At the vdW-DF2 level, a (110) slab of Sc-Zr compound Sc3Zr in #123 (6.8 Å film) shows a density of states within about 0.2 eV of the Fermi level of 2.373 states/eV per atom.
In experiments on undoped SiO2 (phase not stated), the band gap is 9.0 eV (indirect). According to r2SCAN, rhenium replacing silicon in SiO2 in #182 (8.33% Re) has a calculated widest gap near the Fermi level of 3.286 eV.